Compound, Space group, Theory, Formation energy [eV/atom]
InAlS3, "C2/m, No. 12", rVV10, -0.87